First-principles data

Task: estimate the HISS result for AlCoRuZr [F-43m] (remark: doubtful: the cell isn't fully relaxed).
Answer: calculated minimum direct band gap 0.985 eV

Q: What does BEEF-vdW give for Hg3CdSe2Te2 [Cmm2]?
A: The V/N is 34.8 Å^3/atom.